Computed values

Crystal, System, Functional, Radial distance R of the 2 nearest O atoms from Al [Å], Al–O bond-stretching stiffness for each of the 2 O atoms closest to Al [eV/Å²], Al–O distance (3rd to 6th nearest O atoms) [Å], Al–O stretching force constant for the 3rd to 6th nearest O atoms [eV/Å²]
rutile GeO2, "Al_{i} defect, net charge +3 e", GGA-PBEsol, 1.77, 15.1, 1.95, 2.5